DFT results

compound  space group  theory  remark  min. optical phonon freq. at Γ (imag. as negative) [cm^-1]
2H graphite (C)  -  LDA  doubtful  38.86
rhombohedral ordered CuBr₀.₅I₀.₅  R3m  PET-OMat-S (machine-learned potential)  -  28.74
rhombohedral BaMgS₂  R-3m  PBEsol  -  110.2
tetragonal LaSn₂NbO₆  P4/mmm  SevenNet-0 (machine-learned potential)  -  -383.4